LDA run on Fe7Ni (C2/m), +2% biaxial strain in the (001) plane finished: longest Ni–X distance (X = first-shell neighbor) = 2.443 Å, perpendicular strain ε_⊥ along the (001) normal = -1.150 %
PBEsol run on Ti2PtNiSi2 (Pmn21), -1.5% biaxial strain in the (010) plane finished: longest Ni–X distance (X = first-shell neighbor) = 2.884 Å, perpendicular strain ε_⊥ along the (010) normal = 1.318 %
PBE run on MnCoPtNi (#47), +3% biaxial strain in the (001) plane finished: longest Ni–X distance (X = first-shell neighbor) = 2.686 Å, perpendicular strain ε_⊥ along the (001) normal = -2.793 %
PBE run on B31 nickel monosilicide finished: longest Ni–X distance (X = first-shell neighbor) = 2.710 Å
r2SCAN run on Co2PtNiSi4 (#6), -1.2% uniaxial strain along [010] finished: longest Ni–X distance (X = first-shell neighbor) = 2.809 Å, average lateral strain = 0.455 %
PBE run on MnFeNi2 (#47), -3.6% uniaxial strain along [001] finished: longest Ni–X distance (X = first-shell neighbor) = 2.603 Å, average lateral strain = 0.976 %
PBE run on Fe2Co2Ni (#12), at 5 GPa finished: longest Ni–X distance (X = first-shell neighbor) = 2.491 Å, volume change = -2.463 %
PBEsol run on Ni3Cu3Sn2 (#6), -1.5% uniaxial strain along [001] finished: longest Ni–X distance (X = first-shell neighbor) = 2.838 Å, average lateral strain = 0.503 %
PBE run on YHfCoNi (Pmc21), +2.4% uniaxial strain along [100] finished: longest Ni–X distance (X = first-shell neighbor) = 2.827 Å, average lateral strain = -1.110 %
r2SCAN run on Hf2Ni3Si4 (#64), +2% biaxial strain in the (001) plane finished: longest Ni–X distance (X = first-shell neighbor) = 2.846 Å, perpendicular strain ε_⊥ along the (001) normal = -1.315 %
PBE run on FePtPdNi (#65), +0.75% biaxial strain in the (001) plane finished: longest Ni–X distance (X = first-shell neighbor) = 2.838 Å, perpendicular strain ε_⊥ along the (001) normal = -0.583 %
PBEsol run on orthorhombic nickel germanide (#62), -2.4% biaxial strain in the (001) plane finished: longest Ni–X distance (X = first-shell neighbor) = 2.838 Å, perpendicular strain ε_⊥ along the (001) normal = 3.195 %
PBE run on Ni3Ga2Sn2 (#8), +1% uniaxial strain along [100] finished: longest Ni–X distance (X = first-shell neighbor) = 2.812 Å, average lateral strain = -0.341 %
PBEsol run on FeCoNi2 (#25), +1.2% biaxial strain in the (100) plane finished: longest Ni–X distance (X = first-shell neighbor) = 2.522 Å, perpendicular strain ε_⊥ along the (100) normal = -1.435 %
r2SCAN run on rutile nickel(II) fluoride, +1.6% biaxial strain in the (001) plane (remark: doubtful) finished: longest Ni–X distance (X = first-shell neighbor) = 2.014 Å
r2SCAN run on TiCoNi2Al2 (#38), at 8 GPa finished: longest Ni–X distance (X = first-shell neighbor) = 3.013 Å, volume change = -4.199 %
PBEsol run on Ni5Ge3 (#15), +2% uniaxial strain along [001] finished: longest Ni–X distance (X = first-shell neighbor) = 2.823 Å, average lateral strain = -0.613 %
PBEsol run on CoNiSi2 (#4), -3.6% uniaxial strain along [100] finished: longest Ni–X distance (X = first-shell neighbor) = 2.751 Å, average lateral strain = 1.211 %
PBEsol run on Fe2Ni2O (Cmmm), +0.75% uniaxial strain along [001] finished: longest Ni–X distance (X = first-shell neighbor) = 1.913 Å, average lateral strain = -0.221 %
PBE run on Co2Ni2GeSi3 (Pm), -3% biaxial strain in the (001) plane finished: longest Ni–X distance (X = first-shell neighbor) = 2.895 Å, perpendicular strain ε_⊥ along the (001) normal = 3.028 %
PBEsol run on Fe5Ni (#65) finished: longest Ni–X distance (X = first-shell neighbor) = 2.413 Å
PBEsol run on Ni2GeSi (Pmm2), -1% biaxial strain in the (001) plane finished: longest Ni–X distance (X = first-shell neighbor) = 2.682 Å, perpendicular strain ε_⊥ along the (001) normal = 0.647 %
PBE run on CrFeNi2 (Pmmm), -0.8% biaxial strain in the (001) plane finished: longest Ni–X distance (X = first-shell neighbor) = 2.524 Å, perpendicular strain ε_⊥ along the (001) normal = 0.435 %
LDA run on CoNiGeSi (#6), +2% biaxial strain in the (001) plane finished: longest Ni–X distance (X = first-shell neighbor) = 2.842 Å, perpendicular strain ε_⊥ along the (001) normal = -1.991 %